{"formula": "Bi3O2Se3 (100) surface", "sg": "I4/mmm", "case": "Bi3O2Se3-terminated, with Bi3O2Se3 beneath", "xc": "r2SCAN+rVV10", "E_surf [J m-2]": 0.63}
{"formula": "Co5PtS8", "sg": "F-43m", "case": "(110) surface, ending in half a plane of S over half a plane of Co, half a plane of S and Co3PtS4", "xc": "r2SCAN", "E_surf [J m-2]": 1.10}
{"formula": "celestite (SrSO4)", "case": "(001) surface plane, O-terminated, with O and Sr beneath", "xc": "r2SCAN", "E_surf [J m-2]": 0.44}
{"formula": "CaLa2PtO6", "sg": "P21/c", "case": "(001) surface, ending in half a plane of La over O", "xc": "r2SCAN", "E_surf [J m-2]": 1.78}
{"formula": "SrO2 (001) surface", "sg": "I4/mmm", "case": "O-terminated, with Sr beneath", "xc": "r2SCAN", "E_surf [J m-2]": 0.32}
{"formula": "AlAuY (001) surface", "sg": "Pnma", "case": "Al-terminated, with Au beneath", "xc": "r2SCAN", "E_surf [J m-2]": 1.63}
{"formula": "NbTaCu6S8 (110) surface", "sg": "P-4m2", "case": "terminated by a half-occupied layer of Cu, with 4 S beneath", "xc": "r2SCAN", "E_surf [J m-2]": 0.50}
{"formula": "Ni7Si8 (100) surface", "sg": "P2/m", "case": "terminated by a half-occupied layer of Ni, with Ni and Si beneath", "xc": "r2SCAN", "E_surf [J m-2]": 1.93}
{"formula": "AgRb2Cl3 (101) surface", "sg": "Pnma", "case": "Rb-terminated, with Cl, Cl and Cl beneath", "xc": "r2SCAN+rVV10", "E_surf [J m-2]": 0.29}
{"formula": "Hf3B4 (001) surface", "sg": "Immm", "case": "Hf-terminated, with B beneath", "xc": "r2SCAN", "E_surf [J m-2]": 2.10}
{"formula": "lammerite (Cu3As2O8)", "sg": "P21/c", "case": "(100) surface plane, Cu-terminated, with a half-occupied layer of O and O beneath", "xc": "r2SCAN", "E_surf [J m-2]": 0.85}
{"formula": "Al2CoMn2B2 (001) surface", "sg": "Cmmm", "case": "terminated by a half-occupied layer of Mn2Co, with Al2B2 beneath", "xc": "r2SCAN", "E_surf [J m-2]": 2.54}
{"formula": "Zr3Sb (110) surface", "sg": "I-4", "case": "Zr-terminated, with Zr and ZrSb beneath", "xc": "r2SCAN", "E_surf [J m-2]": 1.45}
{"formula": "NASICON-type CdZr4P6O24 (0001) surface", "case": "Zr-terminated, with 3 O beneath", "xc": "r2SCAN", "E_surf [J m-2]": 0.84}
{"formula": "ZnNi3Sc4 (101) surface", "sg": "P4/mmm", "case": "terminated by a half-occupied layer of Ni, with 2 Sc beneath", "xc": "r2SCAN", "E_surf [J m-2]": 1.53}
{"formula": "Ba4HfO6", "sg": "R-3c", "case": "(01-12) surface, ending in half a plane of Ba over O", "xc": "r2SCAN", "E_surf [J m-2]": 0.86}
{"formula": "ThCr2Si2-type Ir2CeSi2 (101) surface", "case": "terminated by a half-occupied layer of Ce, with Ir beneath", "xc": "r2SCAN", "E_surf [J m-2]": 1.93}
{"formula": "PaRb2F7 (001) surface", "sg": "C2/c", "case": "F-terminated, with F and Rb beneath", "xc": "r2SCAN", "E_surf [J m-2]": 0.26}
{"formula": "InCo2Sm (100) surface", "sg": "Pmma", "case": "terminated by a half-occupied layer of Co, with SmCoIn beneath", "xc": "r2SCAN", "E_surf [J m-2]": 1.38}
{"formula": "Ag5PO4Se (101) surface", "sg": "P4/nmm", "case": "terminated by 2 O, with O beneath", "xc": "r2SCAN", "E_surf [J m-2]": 0.36}
{"formula": "Zn3Mg2SeS4 (001) surface", "sg": "I-4m2", "case": "terminated by a half-occupied layer of Zn, with S, Zn, S and Mg beneath", "xc": "r2SCAN", "E_surf [J m-2]": 0.73}
{"formula": "Cr2Yb2C3 (100) surface", "sg": "C2/m", "case": "C-terminated, with Cr beneath", "xc": "r2SCAN", "E_surf [J m-2]": 1.73}
{"formula": "CaYCu4Si4", "sg": "P4/mmm", "case": "(001) surface, ending in half a plane of Ca over Si", "xc": "r2SCAN", "E_surf [J m-2]": 1.62}
{"formula": "AgLa2Si2 (20-1) surface", "sg": "C2/m", "case": "Si-terminated, with La beneath", "xc": "r2SCAN", "E_surf [J m-2]": 0.70}
{"formula": "KH2PO2 (010) surface", "sg": "C2/c", "case": "terminated by 2 H, with K beneath", "xc": "r2SCAN", "E_surf [J m-2]": 0.16}
{"formula": "Bi-IV", "sg": "Cmce", "case": "(001) surface, ending in half a plane of Bi over Bi", "xc": "r2SCAN+rVV10", "E_surf [J m-2]": 0.49, "expt.": "Bi (phase not stated): mean surface energy 0.5 J/m² (513 K)"}
{"formula": "IrLiB (011) surface", "sg": "Fddd", "case": "terminated by a half-occupied layer of Li, with Ir beneath", "xc": "r2SCAN", "E_surf [J m-2]": 1.69}
{"formula": "AgV3O8", "sg": "P21/m", "case": "(100) surface, ending in O over O and VO", "xc": "r2SCAN", "E_surf [J m-2]": 0.39}
{"formula": "TiPbO3 (110) surface", "sg": "P2/c", "case": "O-terminated, with PbTi beneath", "xc": "r2SCAN", "E_surf [J m-2]": 0.60}
{"formula": "K3GdAs2S8", "sg": "C2/c", "case": "(110) surface, ending in K over As", "xc": "r2SCAN+rVV10", "E_surf [J m-2]": 0.43}
{"formula": "Cd2HgSeS2 (310) surface", "sg": "Cmc21", "case": "Cd2HgSeS2-terminated, with Cd2HgSeS2 beneath", "xc": "r2SCAN+rVV10", "E_surf [J m-2]": 0.43}
{"formula": "Fe2MgO4 (100) surface", "sg": "Cmcm", "case": "Fe2MgO4-terminated, with Fe2MgO4 beneath", "xc": "r2SCAN+U", "E_surf [J m-2]": 1.76}